CHGNet 0.3.0 (machine-learned potential) gives the (010) surface of H-LaBO3 (space group P21/m) (7.7 Å film) a surface energy σ of 0.80 J m⁻². PET-OMat-S (machine-learned potential) predicts that a (010) slab of MgGeAs$_{2}$ (space group Pna2$_{1}$) (8.4 Å slab) has a surface energy σ of 0.46 J m⁻².